First-principles data

Crystal & System & Theory & Remark & ΔE_ads relative to the clean surface (positive = weaker adsorption) [eV] \\
\hline
CoCp(CO)2 adsorbed on Si-terminated CoSi2(111) precovered with 3.4 (Cp) per nm² & A = 1.49 nm² & rev-vdW-DF2 & this method missed its lab check on clean surfaces; the search may have missed a lower arrangement of the layer; it binds differently on the clean surface & 0.68 \\
CH3 adsorbed on Ir(211) precovered with 1.6 (EtCp) per nm² & 1.82 nm² cell & rev-vdW-DF2 & this method missed its lab check on clean surfaces; the clean surface's cell may differ in width & 0.11 \\
atomic O on Ru (0001) pre-dosed with MeCp at 1.9 nm⁻² & A = 1.59 nm² & rev-vdW-DF2 & this method missed its lab check on clean surfaces; the clean surface's cell may differ in width & 0.03 \\
H* on Mo(110) at an acac* precoverage of 1.7 nm⁻² & 1.75 nm² cell, acac: acetylacetonate & r²SCAN+rVV10//rev-vdW-DF2 & the same calculation in rev-vdW-DF2 missed its lab check on clean surfaces; the search may have missed a lower arrangement of the layer; the clean surface's cell may differ in width & -0.10 \\